HSE12 run on Li₆NCl₃ (space group No. 164) finished: calculated electronic band gap = 3.6 eV
HISS run on Sr₂Pb (space group No. 62), (001)-oriented surface, thickness t = 10.1 Å finished: calculated electronic band gap = 0.3 eV
HISS run on Ag2AlTe3 (space group Cc), (010) surface, 6.6 Å film finished: calculated electronic band gap = 0.0 eV
rSCAN run on Hg3SeTe2 (space group I-4m2), (100) surface, 6.8 Å film finished: calculated electronic band gap = 0.8 eV